Computed values

In experiments on CdS (greenockite, P63mc), the bulk modulus is 62.7 GPa (single crystal, 298 K, adiabatic). Within AFQMC, zinc-blende CdS [F-43m] is found to have a bulk modulus of 66 GPa.

Within DFT-r2SCAN, AgAuHg<sub>2</sub>S<sub>2</sub> [P-1] (remark: doubtful: the cell and its end members may not have kept one structure) is found to have an energy of mixing from AuHgS and AgHgS in the C2/m structure of -6.396 meV/atom.